First-principles data

With r2SCAN+rVV10, we obtain for hexagonal wurtzite Al0.67Sc0.33N with a cation-site Si fraction of 2.08% and an anion-site C fraction of 2.08% (unstressed, one Al31Sc16SiCN47 SQS, uniform polarity inversion across the flat-layer hexagonal state) (remark: not checked against measurements) an energy barrier to polarisation reversal, ΔEb of 93.8 meV per formula unit, an energy of the switched state referenced to the as-built state, dopants staying on the same sites of 1.3 meV per formula unit and a Ps = ΔP/2 along the c axis of 109.7 μC cm⁻².